Crystal; System; Theory; Remark; Mean ICOHP per O–Ge bond for added O coordinated to 2 Ge and lying more than 0.6 Å below at least one of them [eV]; ICOBI_avg(O–Ge) for introduced O bound to 2 Ge (the highest of them more than 0.6 Å above that O)
O adsorbed at 6.3 per nm² on Ge(100)-(2×1) with one Cl terminating each dimer atom; surface area of 1.28 nm² per cell; r²SCAN+rVV10; "a rebuilt layer, which a real surface needn't reach; from a provisional projection"; -7.25; 0.77